tetragonal Ge2SiC (No. 115), -3% (001) biaxial strain | PBEsol | cell volume per atom 15.6 Å³/atom
tetragonal AlB2N3 (No. 119), -1.6% (001) biaxial strain | MACE-MPA-0+D3(BJ) (machine-learned potential) | cell volume per atom 7.1 Å³/atom